First-principles data

When the gas-phase dissociative ionization e⁻ + CrO2(OEt)2 → CrO2(OEt)⁺ + OEt + 2 e⁻ is calculated with B2GP-PLYP-D3(BJ)//ωB97X-D3(BJ) (remark: not checked against measurements; a structure keeps a stray imaginary mode), the thermodynamic threshold energy at 0 K is 12.45 eV. We ran r²SCAN-D4//ωB97X-D3(BJ) on the gas-phase dissociative electron attachment e⁻ + Ge(hmds)2 → Ge(hmds) + hmds⁻ (hmds: bis(trimethylsilyl)amido) (remark: not checked against measurements) and found that its thermodynamic threshold energy at 0 K is 0.87 eV. We ran B2GP-PLYP-D3(BJ)//ωB97X-D3(BJ) on the gas-phase dissociative ionization e⁻ + TeMe(OSiMe3) → Te(OSiMe3) + CH3⁺ + 2 e⁻ (remark: not checked against measurements) and found that its thermodynamic threshold energy at 0 K is 11.94 eV. We ran PBE0-D3(BJ)//ωB97X-D3(BJ) on the gas-phase ion-pair formation e⁻ + AsH2(hmds) → AsH2⁻ + hmds⁺ (rearranged) + e⁻ (hmds: bis(trimethylsilyl)amido) (remark: not checked against measurements) and found that its thermodynamic threshold energy at 0 K is 7.29 eV. We ran B2GP-PLYP-D3(BJ)//ωB97X-D3(BJ) on the gas-phase dissociative ionization e⁻ + Nb(O)H(OiPr)2 → NbO(OiPr)2⁺ + H + 2 e⁻ (remark: not checked against measurements) and found that its thermodynamic threshold energy at 0 K is 9.83 eV. When the gas-phase dissociative ionization e⁻ + Hf(NMe2)3(NEtMe) → Hf(NMe2)2(NEtMe) + NMe2⁺ (rearranged) + 2 e⁻ is calculated with ωB97M-V//ωB97X-D3(BJ) (remark: not checked against measurements), the thermodynamic threshold energy at 0 K is 9.95 eV. When the gas-phase dissociative electron attachment e⁻ + SiMe3(tBu) → SiMe2(tBu)⁻ + CH3 is calculated with CCSD(T)//ωB97X-D3(BJ) (remark: not checked against measurements), the thermodynamic threshold energy at 0 K is 2.88 eV. When the gas-phase dissociative ionization e⁻ + MoO2Cl(NMe2) → MoO2Cl + NMe2⁺ (rearranged) + 2 e⁻ is calculated with B2GP-PLYP-D3(BJ)//ωB97X-D3(BJ) (remark: not checked against measurements), the thermodynamic threshold energy at 0 K is 9.62 eV. When the gas-phase dissociative ionization e⁻ + ZrCl3(hmds) → ZrCl2(hmds)⁺ (rearranged) + Cl + 2 e⁻ (hmds: bis(trimethylsilyl)amido) is calculated with ωB97M-V//ωB97X-D3(BJ) (remark: not checked against measurements), the thermodynamic threshold energy at 0 K is 10.60 eV. We ran PBE0-D3(BJ)//ωB97X-D3(BJ) on the gas-phase dissociative ionization e⁻ + Zn(NMe2)2 → Zn(NMe2) + NMe2⁺ (rearranged) + 2 e⁻ (remark: not checked against measurements) and found that its thermodynamic threshold energy at 0 K is 8.70 eV. We ran B2GP-PLYP-D3(BJ)//ωB97X-D3(BJ) on the gas-phase dissociative electron attachment e⁻ + Nb(O)H(OiPr)2 → NbO(OiPr)2⁻ + H (remark: not checked against measurements) and found that its thermodynamic threshold energy at 0 K is 2.30 eV. When the gas-phase dissociative ionization e⁻ + BCl2(hmds) → BCl(hmds)⁺ + Cl + 2 e⁻ (hmds: bis(trimethylsilyl)amido) is calculated with ωB97M-V//ωB97X-D3(BJ) (remark: not checked against measurements), the thermodynamic threshold energy at 0 K is 10.27 eV.